Calculated properties

* gas-phase silylation Rh(Me-amd)(CO)2 + Si2H6 → Rh(SiH3)(CO)2 + SiH3N(C(CH3)(NCH3))(CH3), Me-amd: N,N'-dimethylacetamidinate: ωB97X-D3(BJ) reacting Rh-N bond length in reactant 1 2.07 angstrom, Mayer bond order of the reacting Rh-N bond in the first reactant 0.93, Rh Hirshfeld charge (first reactant) 0.22 e, silicon-silicon internuclear separation in the reacting bond of the second reactant 2.33 angstrom, MBO of the reacting Si–Si bond in reactant 2 0.95, reaction-site Si charge in the second reactant from Hirshfeld population analysis 0.2 e
* gas-phase elimination of N,N'-dimethylacetamidine from Rh(Me-amd)(CO)2 + N2H4, forming Rh(NH2NH)(CO)2, HMe-amd: N,N'-dimethylacetamidine, Me-amd: N,N'-dimethylacetamidinate: ωB97X-D3(BJ) reacting Rh-N bond length in reactant 1 2.07 angstrom, Mayer bond order of the reacting Rh-N bond in the first reactant 0.93, Rh Hirshfeld charge (first reactant) 0.22 e, reacting H-N bond distance in reactant 2 1.02 angstrom, H–N Mayer bond order in the second reactant (reacting bond) 0.99